Calculated properties

[DD-PBE0 on HSE06 geometries] alpha-alumina, (H_i + Ca_Al) complex, charge +1, spin 1/2, about C1 symmetry, nucleus: Al with 6 O at 1.79 to 2.24 Å, 2.24 Å from the atom with the most spin: e²qQ/h of ²⁷Al = -7.76 MHz, ∫(ρ↑ − ρ↓) dV over the atom's Voronoi cell = -0.008 electrons
[HSE06] 4H-silicon carbide, (V_Si + P_Si) complex, in its lowest form at each charge (remark: the spin is unsure; its two charges lie on unlike sites or axes; not checked against measurements): CTL (0/-1) referenced to the valence band edge, cell volume changed hydrostatically by -1.5% = 1.812 eV, CTL (0/-1) referenced to the valence band edge, cell volume changed hydrostatically by +1.5% = 1.779 eV, thermodynamic transition level ε(0/-1) relative to the valence band maximum under -2% biaxial strain in the (001) plane = 1.751 eV, thermodynamic transition level ε(0/-1) relative to the valence band maximum under +2% biaxial strain in the (001) plane = 1.638 eV, Fermi level above EV at which the stable charge state changes between 0 and -1, for the lowest-energy defect orientation at -1% strain under uniaxial stress along [100] = 1.728 eV, Fermi level above EV at which the stable charge state changes between 0 and -1, for the lowest-energy defect orientation at +1% strain under uniaxial stress along [100] = 1.745 eV
[r2SCAN ΔSCF on r2SCAN+rVV10 geometries] adsorbate-free W(110), C atom (bonded to O and Ru, and to 3 W of the surface) of intact adsorbed RuCpEt(CO)2, coverage 0.88 per nm² (remark: its lab check passed, but had no case like this): C 1s BE (vs. EF, one-point calibration to experiment) = 284.63 eV
[BEEF-vdW on rescaled rev-vdW-DF2 geometries] layer of atomic F on the Ru/Si-terminated CsCl-type RuSi(110) surface, 5.5 F atoms/nm² (remark: the same calculation in rev-vdW-DF2 missed its lab check on pure metals; metastable, as a structure with another adatom moved lies lower): E_ads per F atom vs. gas-phase HF − ½ H2, negative when exothermic = -0.78 eV
[r2SCAN+rVV10] adsorbate-free Co(0001), F atom (bonded to C; one of 3 alike) of intact adsorbed CF3COOH, coverage 1.19 per nm²: length of the F–C bond = 1.34 Å, height above the topmost non-hydrogen atom of the adsorbate-free surface = 3.2 Å
[ωB97M-V/SMD//B3LYP-D4 with 12 explicit outer waters] aqueous half-reaction [Cu(C5H7O2)2(H2O)] + e⁻ ⇌ [Cu(C5H7O2)2]⁻ + H2O, ligand, in any protonation state: acetylacetonate (remark: the method's mean absolute error on like measurements is 0.19 V): standard potential E° vs. SHE = -0.47 V
[GGA-PBEsol] Si(100)-(2×1):H,OH (one of each per dimer, OH at the same end of every dimer in a row), band of the Si-O stretch of OH bonded to Si (2 modes per cell) at the reacting site before the step O-H* + O-MoO2Cl* → (O)2MoO2* + HCl (earlier: MoO2Cl2 binds at O-H and loses Cl as HCl), 1.2 nm² cell (remark: not checked against measurements; another conformer than in r2SCAN+rVV10): absolute IR intensity A per cell (E-field perpendicular to the surface) = 40 km/mol
[r2SCAN+rVV10 + spin-orbit coupling] an adatom of Ti on free-standing monolayer WSe2 (2H) under 4% biaxial tension (remark: depends on the cell's size; the same atoms are lower as another defect; such values missed their lab check): acceptor ionization energy (0/-) = 1.17 eV, Ec − ε(0/-) = -0.20 eV, ε(0/-1) vs. vacuum = -4.10 eV
[RPBE] S diffusion along the Σ13 (320)[001] symmetric tilt grain boundary in fcc Cu (remark: the same calculation in r2SCAN missed its lab check; may depend on the cell's width): activation energy in the easiest direction minus the bulk value = -0.58 eV, difference between grain-boundary and bulk activation energies plus segregation energy (lowest-barrier direction) = -1.32 eV
[RPBE//rev-vdW-DF2] CH3CH2OH* dissociation to CH2CH2OH* + H* on CH2CHCHCH2/Ru(0001) with 2.0 CH2CHCHCH2 species/nm², 1.02 nm² cell (remark: it binds differently on the clean surface): transition-state destabilisation relative to the clean surface, both energies referenced to the gas (positive = less stable) = 0.48 eV
[RPBE on rescaled rev-vdW-DF2 geometries] N absorbed interstitially just under the Si-terminated (112) surface of WSi2 (tetragonal), the most weakly bound atom of an adsorbed layer of 9.7 N atoms/nm² (8 per cell), with the others left on the surface, most stable site 2.15 to 4.3 Å deep (remark: the same calculation in rev-vdW-DF2 missed its lab check on pure metals; the layer reconstructs the surface, and other reconstructions may be lower; reference state: metastable, as a structure with one of the layer's atoms under the surface lies lower): ΔE relative to on-surface N = 2.67 eV
[PBEsol on rescaled r2SCAN geometries] CoSi (cobalt monosilicide) [P213, cubic], freestanding 0.76-nm-thick (111)-oriented thin film, 12 atomic layers, unlike faces with the top one Co-terminated and cut 0.71 Å above the next Si layer, with 3 F atoms/nm² adsorbed in an ordered layer on the top face, 300 K, current along [10-1] (remark: not checked against measurements; functionals differ widely on its moments): ballistic conductance normalised to width = 2.99 G₀/nm, ballistic conductance per unit cross-sectional area = 0.305 ×10¹⁵ S/m², ballistic conductance per unit area relative to bulk = 4.01, electrical conductivity normalized to the bulk value for the same constant relaxation time = 3.01, percentage of ballistic conductance carried by majority-spin electrons = 45 %, ballistic conductance normalised by that of the bare film for the same transport direction = 1.09